Calculated properties

binary-encounter-Bethe (BEB) theory on Hartree-Fock orbitals with an ωB97M-V threshold predicts that gaseous SiF3Cl (name: chlorotrifluorosilane) (remark: not checked against measurements) has a Maxwell-averaged electron ionisation rate coefficient ⟨σv⟩ at T_e = 2 eV of 3.5e-17 m³/s, a Maxwell-averaged electron ionisation rate coefficient ⟨σv⟩ at T_e = 3 eV of 4.7e-16 m³/s, a Maxwell-averaged electron ionisation rate coefficient ⟨σv⟩ at T_e = 5 eV of 4.7e-15 m³/s and a Maxwell-averaged electron ionisation rate coefficient ⟨σv⟩ at T_e = 10 eV of 3.4e-14 m³/s.
transition-state theory on r2SCAN+rVV10 gives tricarbonyl(trimethylenemethane)ruthenium adsorbed on a full inhibitor layer of thiophene (bound by thiophene → C4H4S*; 2.5 per nm²) on bare Ru(0001) (1.57 nm² cell) (remark: not checked against measurements; with estimated vibrations) a k_B T² d ln k_des/dT for molecular desorption at 250 °C of 0.75 eV, a log10(ν_des / s⁻¹) for desorption of the intact molecule at 250 °C of 17.6, a decadic logarithm of the molecular desorption rate constant in s⁻¹ at 150 °C of 8.6, a decadic logarithm of the molecular desorption rate constant in s⁻¹ at 250 °C of 10.4 and a decadic logarithm of the molecular desorption rate constant in s⁻¹ at 350 °C of 11.5.